According to PBEsol on HSE06 geometries, B on Si's site next to a vacancy of O in HfSiO4 (I41/amd) (charge 0, spin 1/2, about Cs symmetry, nucleus: Hf with 7 O at 2.10 to 2.26 Å, with the most spin) has an integrated spin magnetization in the atom's Voronoi volume of 0.316 electrons.

At the HSE06 (partly with r2SCAN force constants) + T-matrix level, a Se-for-C substitution in 4H-SiC (#186) (4H polytype, hexagonal (h) C site, charge +2) (remark: not checked against measurements; the defect's scattering is probably a little low; a charged defect's resonance can depend on the cell's size) shows a lowest resonance frequency of phonon scattering from scattering phase shifts, sharp and broad resonances alike of 5.4 THz.

At the CCSD(T)//ωB97X-D3(BJ) level, the homogeneous gas reaction Sn(CH3)4 + H → Sn(CH2)(CH3)3 + H2 (abstraction by H) shows an enthalpy of reaction at 298 K of -7.3 kJ mol⁻¹.

At the r2SCAN+rVV10 on rev-vdW-DF2 geometries level, an ordered monolayer of the thiol C10H5F17S (R-SH → RS* + ½ H2, R = 1H,1H,2H,2H-perfluorodecyl) on bare TiC(100) surface (2.68 molecules per nm², 1 per cell) (remark: not checked against measurements) shows a grafting energy per molecule from the vapour onto the ungrafted surface (favourable when negative) of -1.76 eV and a work function of the bare surface of 4.54 eV.

According to r2SCAN ΔSCF on r2SCAN+rVV10 geometries, a C atom (in C4H12N2Ti; bonded to 3 H and N; C-N 1.44 Å; one of 3 alike) of the adsorbed product of the step Ti(NMe2)3* → Ti(NMe2)2* + NMe2* (earlier: Ti(NMe2)4 dissociates at its bond to NMe2) on bare Cu(111) (coverage 1.14 per nm²) (remark: its lab check passed, but had no case like this; the product may have lower forms) has a binding energy of the C 1s photoemission line (zero at the Fermi level, calibrated using one measured line) of 285.78 eV.

According to harmonic transition-state theory on r2SCAN+rVV10//rev-vdW-DF2, the reaction Ti(cyclo[CCHCHCHCHCH])(C6H6)* → Ti(C6H6)* + cyclo[CCHCHCHCHCH]* on Si-terminated TiSi(210) (axes b < c < a) (remark: the same calculation in rev-vdW-DF2 missed its lab check on barriers; an adsorbate's ring lies on the surface, and has nearly left its metal; the saddle has no imaginary mode on a rigid slab) has a 200 °C forward rate constant, log10(k/s⁻¹) of 8.5, a 300 °C forward rate constant, log10(k/s⁻¹) of 9.1 and a 400 °C forward rate constant, log10(k/s⁻¹) of 9.6.

At the r2SCAN with semicore states level, an O atom (bonded to 1 In and 3 Zn at 1.90 to 2.15 Å) in non-crystalline In-Zn oxide of metal composition In:Zn = 1:2 (defect-free, quenched sample 7) (remark: such values missed their lab check; a learned potential made the glass) shows a NQCC C_Q for ¹⁷O of -1.66 MHz.

According to PW6B95-D3(BJ)//ωB97X-D3(BJ), the gas-phase ligand-exchange reaction PtH(CH3)(CO)2 + SiH4 → PtH2(CO)2 + SiH3CH3 (remark: not checked against measurements; DFT didn't confirm the whole path) has a relative enthalpy ΔH of the singlet TS in step 1 of 2 at 298 K (separated reactants as zero) of 73.3 kJ mol⁻¹.

At the optB88-vdW//rev-vdW-DF2 level, the surface reaction H2O2(ads) → OOH(ads) + H(ads) on Cp-covered Rh(111) (1.9 Cp nm⁻²) (1.57 nm² cell) (remark: the same calculation in rev-vdW-DF2 missed its lab check on clean surfaces' barriers; a reactant or product has no intact minimum; the clean surface's value is doubtful; the clean surface's cell may differ in width; further bonds break past the saddle) shows a TS energy shift, covered minus clean surface, gas-referenced of -0.02 eV.

According to DD-PBE0 on HSE06 geometries, a defect pair of a substitutional S atom and a substitutional Se atom in diamond cubic Si (#227) (charge +1, spin 1/2, about C3v symmetry, nucleus: Si with 3 Si at 2.33 to 2.35 Å and 1 Se at 2.41 Å, 4.77 Å from the atom with the most spin, mean of 3 alike) (remark: probably depends on the cell's size; sensitive to the k-mesh) has an integrated spin magnetization in the atom's Voronoi volume of 0.045 electrons.

At the LAK on r2SCAN geometries level, an O atom (bonded to 2 In, 1 Ga and 1 Zn at 2.01 to 2.27 Å) in amorphous 2:1:2 indium-gallium-zinc oxide (defect-free, quenched sample 5) (remark: such values missed their lab check; a learned potential made the glass; the sign means little, as η is near 1) shows a NQCC C_Q for ¹⁷O of -1.78 MHz.

At the PBEsol on HSE06 geometries level, a defect pair of a Ga-for-Hf substitution and a N-for-O substitution in HfZrO4 (#7) (polar orthorhombic phase, Hf and Zr in alternate (001) planes, charge +3, spin 1/2, on the O site with 1 Hf and 2 Zr at a mean 2.11 Å, about C1 symmetry, nucleus: Hf with 7 O at 2.09 to 2.27 Å, 2.98 Å from the atom with the most spin) shows an integrated spin magnetization in the atom's Voronoi volume of 0.008 electrons.